Calculated properties

When AlB2-type tantalum diboride is calculated with r²SCAN, the average Bader charge of Ta is 1.53 e and the average Bader charge of B is -0.76 e.

When C24H10N2Na2O18Zn4 in C2/m, No. 12 is calculated with r2SCAN+rVV10, the magnitude of the Zn quadrupole coupling constant is 10.2 MHz, the highest-frequency Zn NQR line is 3.06 MHz, the principal component of the electric field gradient at the nitrogen site is -9.49 ×10²¹ V/m², the N quadrupolar asymmetry parameter ηQ is 0.43, the magnitude of the N quadrupole coupling constant is 4.69 MHz and the highest-frequency N NQR line is 4.03 MHz.